DFT results

crystal  symmetry  system  method  result
BN  No. 42  +3% biaxial strain in the (010) plane  rev-vdW-DF2  longest distance from B to its first shell of neighbours 1.494 Å; strain normal to the (010) plane 0.136 %
CrB-type NiB  -  -0.8% biaxial strain in the (100) plane  DFT (PBEsol)  longest distance from B to its first shell of neighbours 1.775 Å; strain normal to the (100) plane 0.979 %